Computed values

1. Li3SbO4 (P2/c): G₀W₀@r2SCAN calculated difference between the direct and fundamental G0W0 band gaps without excitonic effects 0.09 eV
2. Fe3Sn4 (C2/m): r2SCAN volumetric mass density 8.00 g/cm3, energy relative to competing phases 117 meV per atom, cohesive energy 3.75 eV per atom, electronic density of states at the Fermi level N(E_F) 0.48 per eV per atom